In3AlSb2As2 [Pmm2] by r2SCAN (remark: doubtful: the gap is so narrow that the bands may be inverted) → average electron effective mass 0.03 m₀